{"formula": "MgZnO2:Ce (Pmc2₁, No. 26) with Ce substituting for 3.12% of the Mg (6.6×10²⁰ cm⁻³)", "case": "ordered alloy, neutral dopants in a periodic supercell, undoped r2SCAN lattice parameters, without SOC", "xc": "LAK on r²SCAN geometries", "remark": "not checked against measurements", "mean energy of the lowest majority-spin Ce f level in the conduction band (above the valence band edge) [eV]": 3.08, "bottom of the lowest majority-spin Ce f level in the conduction band (above the valence band edge) [eV]": 3.08, "top of the lowest majority-spin Ce f level in the conduction band (above the valence band edge) [eV]": 3.08, "filling of the lowest majority-spin Ce f level in the conduction band [%]": 100, "share on Ce of the lowest majority-spin Ce f level in the conduction band [%]": 99}
{"formula": "Zn2SnO4 (P4122) with Ce on 12.5% of the Zn sites (3.1×10²¹ cm⁻³)", "case": "periodic array of neutral dopants, site beside 4 O, at the undoped r2SCAN lattice, no spin-orbit coupling", "xc": "LAK on r²SCAN geometries", "remark": "not checked against measurements", "mean energy of the lowest majority-spin Ce f level in the conduction band (above the valence band edge) [eV]": 3.44, "bottom of the lowest majority-spin Ce f level in the conduction band (above the valence band edge) [eV]": 3.41, "top of the lowest majority-spin Ce f level in the conduction band (above the valence band edge) [eV]": 3.45, "filling of the lowest majority-spin Ce f level in the conduction band [%]": 100, "share on Ce of the lowest majority-spin Ce f level in the conduction band [%]": 98}